Ba₂O₅Sc₂ (Pbam) was studied in DFT-r2SCAN, where its phonon cutoff frequency equals 730 1/cm, its maximum longitudinal phonon frequency at the Gamma point equals 730 1/cm, its average phonon frequency equals 288 1/cm, its θ_D (from mean phonon frequency) equals 553 K, its width of the largest phonon bandgap equals 27 1/cm and its zero-point energy equals 53.6 meV/atom.